PBE0-D3(BJ)//ωB97X-D3(BJ) predicts that the gas-phase protolysis MoHCp(CO)3 + HI → MoHI(CO)3 + CpH (remark: the same calculation in ωB97M-V missed its lab check on transition metals' reaction enthalpies) has a heat of reaction ΔH at 298 K of 118.6 kJ mol⁻¹. G0W0@ωB97X-D3(BJ)//ωB97X-D3(BJ) gives gaseous AlCl2(OMe) (name: dichloro(methoxo)aluminium) (remark: not checked against measurements) a binding energy of occupied level 2, counted from the highest, with levels of like energy grouped of 12.2 eV, a binding energy of occupied level 3, counted from the highest, with levels of like energy grouped of 12.4 eV, a binding energy of occupied level 4, counted from the highest, with levels of like energy grouped of 12.8 eV, a binding energy of occupied level 5, counted from the highest, with levels of like energy grouped of 13.7 eV, a binding energy of occupied level 6, counted from the highest, with levels of like energy grouped of 14.8 eV and a binding energy of occupied level 7, counted from the highest, with levels of like energy grouped of 15.9 eV. r2SCAN+rVV10 predicts that a single Ag adatom on bare InP(110) has a d<sub>min</sub>(adatom–P) at the lowest-energy adsorption site of 2.68 Å, a perpendicular height over the clean surface's highest atom, in the most favorable site of 0.60 Å, a Bader charge in the most favourable adsorption site of 0.13 e and an adatom spin moment magnitude (Hirshfeld) at the preferred adsorption site of 0.27 Bohr magnetons. r2SCAN on r2SCAN+rVV10 geometries predicts that intact adsorbed SiH3Cl on bare, unpassivated (100) TiN (adsorbate coverage of 0.86 per nm²) (remark: at best metastable, as a reacted form is lower) has a work function of the adsorbate-covered surface of 3.88 eV.